Crystal, Space group, System, Functional, Remark, Result
Al3Ni2, No. 164, "P_{i} center, P takes a site of Al and pushes that atom out, under 1 bar of P2, if no compound forms", r2SCAN+rVV10 on rescaled r2SCAN geometries, not checked against measurements, log10 of the equilibrium concentration of dissolved P in atoms per host atom at 400 °C -2.4; log10 of the equilibrium concentration of dissolved P in atoms per host atom at 800 °C -3.1
AlCo, No. 221, "P_{i} center, under 1 bar each of PH3 and H2, if no compound forms", RPBE on rescaled r2SCAN geometries, "not checked against measurements; run without spin, though r2SCAN would give the crystal moments; the small cell strains the interstitial, raising its energy", log10 of the equilibrium concentration of dissolved P in atoms per host atom at 100 °C -70.5; log10 of the equilibrium concentration of dissolved P in atoms per host atom at 400 °C -38.5; log10 of the equilibrium concentration of dissolved P in atoms per host atom at 800 °C -23.6
WSi2, No. 139, "P_{i} center, under 1 bar each of PH3 and H2, if no compound forms", r2SCAN, not checked against measurements, log10 of the equilibrium concentration of dissolved P in atoms per host atom at 100 °C -87.9; log10 of the equilibrium concentration of dissolved P in atoms per host atom at 400 °C -48.3; log10 of the equilibrium concentration of dissolved P in atoms per host atom at 800 °C -29.8
AuAl2, Fm-3m, "interstitial P, P takes a site of Au and pushes that atom out, under 1 bar of P2, if no compound forms", r2SCAN, "not checked against measurements; the lowest interstitial has a host atom off its site, which may take a high barrier to reach; in the undisturbed crystal it would dissolve less, bind to vacancies more strongly and perhaps move faster", log10 of the equilibrium concentration of dissolved P in atoms per host atom at 100 °C -14.6; log10 of the equilibrium concentration of dissolved P in atoms per host atom at 400 °C -9.8; log10 of the equilibrium concentration of dissolved P in atoms per host atom at 800 °C -7.5
NiSi, Pnma, "interstitial P, P takes a site of Si and pushes that atom out, under 1 bar of P2, if no compound forms", r2SCAN, "not checked against measurements; the lowest interstitial has a host atom off its site, which may take a high barrier to reach; in the undisturbed crystal it would dissolve less, bind to vacancies much more strongly and perhaps move faster", log10 of the equilibrium concentration of dissolved P in atoms per host atom at 100 °C -29.3; log10 of the equilibrium concentration of dissolved P in atoms per host atom at 400 °C -18.3; log10 of the equilibrium concentration of dissolved P in atoms per host atom at 800 °C -13.1
Ta2N, No. 162, "P_{i} center, P takes a site of N and pushes that atom out, under 1 bar each of PH3 and H2, if no compound forms", PBEsol on rescaled r2SCAN geometries, "not checked against measurements; the lowest interstitial has a host atom off its site, which may take a high barrier to reach; in the undisturbed crystal it would dissolve less, bind to vacancies more strongly and perhaps move faster", log10 of the equilibrium concentration of dissolved P in atoms per host atom at 100 °C -28.6; log10 of the equilibrium concentration of dissolved P in atoms per host atom at 400 °C -15.7; log10 of the equilibrium concentration of dissolved P in atoms per host atom at 800 °C -9.6
OsAl, Pm-3m, "interstitial P, under 1 bar of P2, if no compound forms", r2SCAN, not checked against measurements, log10 of the equilibrium concentration of dissolved P in atoms per host atom at 100 °C -42.6; log10 of the equilibrium concentration of dissolved P in atoms per host atom at 400 °C -25.9; log10 of the equilibrium concentration of dissolved P in atoms per host atom at 800 °C -18.1
Al3Ru2, No. 139, "P_{i} center, under 1 bar of P2, if no compound forms", r2SCAN, not checked against measurements, log10 of the equilibrium concentration of dissolved P in atoms per host atom at 100 °C -28.3; log10 of the equilibrium concentration of dissolved P in atoms per host atom at 400 °C -18.1; log10 of the equilibrium concentration of dissolved P in atoms per host atom at 800 °C -13.3
W, Pm-3n, "interstitial P, under 1 bar each of PH3 and H2, if no compound forms", RPBE on rescaled r2SCAN geometries, not checked against measurements, log10 of the equilibrium concentration of dissolved P in atoms per host atom at 100 °C -50.9; log10 of the equilibrium concentration of dissolved P in atoms per host atom at 400 °C -28.1; log10 of the equilibrium concentration of dissolved P in atoms per host atom at 800 °C -17.4